Calculated properties

| formula | space group | case | method | remark | Tr(κ_ph)/3 at 300 K from the phonon Boltzmann equation at the r2SCAN+U level [W/(m·K)] | κ_lat along the lowest-conductivity axis (T = 300 K, BTE, r²SCAN+U) [W/(m·K)] | ratio of maximum to minimum directional lattice thermal conductivity at 300 K from the Boltzmann transport equation with r2SCAN+U | average κ_lat (r2SCAN+U, 300 K, grain size 50 nm) [W/(m·K)] |
|---|---|---|---|---|---|---|---|---|
| VPtO4 | I41md | temperature: 300, grain: 50 | Boltzmann equation in r²SCAN+U | without scattering by spins | 26.17 | 22.34 | 1.51 | 9.6 |